{"formula": "PrLuTeO6", "sg": "#79", "xc": "r2SCAN0", "density [g/cm³]": 5.80, "energy above competing phases [meV/atom]": 194}
{"formula": "Tl4ZnNb2O8", "sg": "C2/m", "xc": "r2SCAN with independent particles and HSE06's gap, where absorption reaches 1 per μm", "remark": "0.33 eV above the gap", "photon energy at which absorption reaches 1 per μm [eV]": 3.52}
{"formula": "Y6Rh5Cu", "sg": "#65", "xc": "r2SCAN", "magnetic moment [μB/atom]": 0.00}
{"formula": "K2NiH4", "sg": "I4/mmm", "case": "temperature: 300, mass of: H, mass: 19.0", "xc": "Boltzmann equation in r2SCAN, with H's mass set to 19", "share of the lattice thermal conductivity that is tunnelling between modes at 300 K by the Boltzmann equation in r2SCAN, with one element's mass changed [%]": 10.00, "share of the heat-carrying phonons' scattering that is by four-phonon collisions at 300 K by the Boltzmann equation in r2SCAN, with one element's mass changed [%]": 20.0, "free path beyond which half of the heat is carried at 300 K by the Boltzmann equation in r2SCAN, with one element's mass changed [nm]": 13.8, "lattice thermal conductivity along a at 300 K by the Boltzmann equation in r2SCAN, with one element's mass changed [W/(m K)]": 1.51, "lattice thermal conductivity along b at 300 K by the Boltzmann equation in r2SCAN, with one element's mass changed [W/(m K)]": 1.51, "lattice thermal conductivity along c at 300 K by the Boltzmann equation in r2SCAN, with one element's mass changed [W/(m K)]": 1.44}
{"formula": "TiO2-II", "sg": "#60", "xc": "HSE06, of the electrons alone, at long wavelengths", "birefringence": 0.201, "refractive index": 2.431, "experiment": "TiO2 (phase not stated): size of the birefringence = 0.287 (single crystal), refractive index = 2.5 (white pigment)"}
{"formula": "RbTlAl2O4", "sg": "R3", "xc": "r2SCAN", "lattice thermal conductivity in its best direction at 300 K by the Boltzmann equation in r2SCAN [W/(m K)]": 3.86}
{"formula": "Ca2Al3C4", "sg": "#12", "xc": "r2SCAN", "volume [Å³/atom]": 13.3}
{"formula": "AlWSiON3", "sg": "P3m1", "xc": "r2SCAN", "formation energy [eV/atom]": -1.55}
{"formula": "Ti4CN3", "sg": "Pm-3m", "xc": "r2SCAN", "phonon-limited resistivity at 300 K along the best direction in r2SCAN, with any correction for spin-orbit coupling [μΩ cm]": 17.27}
{"formula": "Bi2Ge4Se7", "sg": "#8", "xc": "HSE06", "theoretical least direct gap [eV]": 0.60}
{"formula": "Sr3Mg2CdZn3Sb6", "sg": "Pnma", "xc": "r2SCAN", "density [g/cm³]": 5.23, "energy above competing phases [meV/atom]": 77, "cohesive energy [eV/atom]": 2.62}
{"formula": "Tl4(TeO3)3", "sg": "#146", "xc": "HSE06", "volume [Å³/atom]": 21.2}
{"formula": "Li2Ag4Te3 (10-1) surface", "sg": "#13", "xc": "r2SCAN+D4", "surface energy [J/m2]": 0.38}
{"formula": "Se5S (100) surface", "sg": "#13", "xc": "r2SCAN+rVV10", "surface energy [J/m2]": 0.19}
{"formula": "K3V5O14", "sg": "#157", "xc": "r2SCAN+rVV10", "formation energy [eV/atom]": -2.57}
{"formula": "NiMn4N5", "sg": "#87", "xc": "r2SCAN", "largest atomic moment [μB]": 3.21, "magnetisation [T]": 0.00, "size of the spin polarisation at Fermi level [%]": 0.00, "lead of parallel spins over the best other order [meV per magnetic atom]": -113}
{"formula": "Ga3Al", "sg": "#8", "xc": "G0W0 from r2SCAN", "lifetime of electrons at 2 eV by G0W0 [fs]": 16.0, "inelastic mean free path of electrons at 2 eV by G0W0 [nm]": 18.4, "inelastic mean free path of electrons at 5 eV by G0W0 [nm]": 3.0, "lifetime of holes at 2 eV by G0W0 [fs]": 12.9, "inelastic mean free path of holes at 2 eV by G0W0 [nm]": 13.2}
{"formula": "MnVSiO4", "sg": "#74", "case": "temperature: 300, mass of: Mn, mass: 24.3", "xc": "Boltzmann equation in r2SCAN+U, with Mn's mass set to 24.3", "remark": "without scattering by spins", "lattice thermal conductivity along b at 300 K by the Boltzmann equation in r2SCAN+U, with one element's mass changed [W/(m K)]": 19.79, "lattice thermal conductivity along c at 300 K by the Boltzmann equation in r2SCAN+U, with one element's mass changed [W/(m K)]": 17.18}
{"formula": "TlYTe4 (001) surface", "sg": "#140", "xc": "r2SCAN", "ionization potential [eV]": 3.41}
{"formula": "NaBi3Se4", "sg": "#221", "xc": "r2SCAN+rVV10", "least plasma energy over polarisations [eV]": 5.99, "ratio of the second-greatest to the greatest of the three principal plasma energies": 1, "share of sunlight that a flat surface absorbs [%]": 27, "transmittance of daylight through a film 10 nm thick [%]": 19, "plasmonic quality −ε1/ε2 at 633 nm": 0.00, "reflectance at 633 nm [%]": 42}
{"formula": "Al4Sb3As (310) surface", "sg": "#215", "xc": "r2SCAN+rVV10", "surface energy [J/m2]": 0.91}
{"formula": "Sc2CO", "sg": "#166", "xc": "r2SCAN+rVV10", "bulk modulus [GPa]": 177}
{"formula": "CdIn2GeN4", "sg": "#82", "xc": "r2SCAN+rVV10", "magnetic moment [μB/atom]": 0.00}
{"formula": "PaSiTe", "sg": "#139", "xc": "r2SCAN+rVV10", "volume [Å³/atom]": 24.1}